the gas-phase abstraction RuCl2(CO)3 + SiCl3 → RuCl(CO)3 + SiCl4 by ωB97X-D3(BJ) -> Hirshfeld charge on the Ru in the first product 0.29 e, Si-Cl distance (new bond in the second product) 2.02 Å, Si-Cl Mayer bond order (new bond in the second product) 1.25, Hirshfeld charge on the Si in the second product 0.34 e